Calculations on MgBa4 [No. 139] with r2SCAN yield a nearest neighbours (Ba–Mg) of 3.75 Å and a nearest neighbours (Ba–Ba) of 4.19 Å.
Calculations on InZn2Pd3 [No. 123] with r2SCAN yield an elastic constant (C11) of 156 GPa, an elastic constant (C12) of 154 GPa, an elastic constant (C13) of 137 GPa, an elastic constant (C33) of 180 GPa, an elastic constant (C44) of 71.2 GPa and an elastic constant (C66) of 67.3 GPa.
Calculations on BiPt9Sc2 [No. 123] with r2SCAN yield a field gradient Vzz (Sc) of -0.09 ×10²¹ V/m², a field gradient's asymmetry (Sc) of 0.00, a quadrupole coupling size (Sc) of 0.485 MHz, a highest NQR line (Sc) of 0.104 MHz, a field gradient Vzz (Bi) of 13.8 ×10²¹ V/m² and a field gradient's asymmetry (Bi) of 0.00.
With r2SCAN, we obtain for La2Ni4AlSi3 [P-4m2] a mean Bader basin volume (La) of 19.9 Å³, a mean Bader basin volume (Ni) of 16.2 Å³, a mean Bader basin volume (Al) of 8.7 Å³ and a mean Bader basin volume (Si) of 16.8 Å³.
With r2SCAN, we obtain for MgLiSbO4 [No. 74] a volume of 11.3 Å³ per atom.
With HSE06, we obtain for GaPH4Cl4 [I41/a] a calculated least direct gap of 5.94 eV and a calculated band gap with spin-orbit coupling of 5.89 eV.
With r2SCAN+U, we obtain for SrCoF6 [C2/m] a net magnetic moment of 0.00 μB per atom.
Calculations on CuZrF6 [P-1] with r2SCAN yield a net magnetic moment of 0.00 μB per atom.
Calculations on IrMg [No. 221] with r2SCAN yield a nearest neighbours (Mg–Ir) of 2.68 Å.
With r2SCAN, we obtain for MgAgGa [P-6m2] a unscreened plasma energy of free electrons of 7.23 eV, a least unscreened plasma energy over polarisations of 6.71 eV, a lowest plasmon of 10.76 eV, a plasmonic quality −ε1/ε2 at 633 nm of 0.19, a sunlight absorbed by an opaque piece of 26 % and a daylight through a 10 nm film of 13 %.
Calculations on BaFe2O4 [P6322] with r2SCAN yield a mean spins with what they induce (Fe) of 4.54 μB.
With r2SCAN+U, we obtain for Ni3Mn2NbP6O24 [No. 1] a mean Bader basin volume (Ni) of 8.5 Å³, a mean Bader basin volume (Mn) of 9.5 Å³, a mean Bader basin volume (Nb) of 9.0 Å³, a mean Bader basin volume (P) of 2.9 Å³ and a mean Bader basin volume (O) of 14.9 Å³.